{"formula": "Ba4SiGeO8", "sg": "Pmn21", "xc": "r2SCAN", "remark": "doubtful: the cell and its end members may not have kept one structure", "Ba2SiO4–Ba2GeO4 mixing energy (Pnma endmembers as reference) [meV/atom]": 3.116}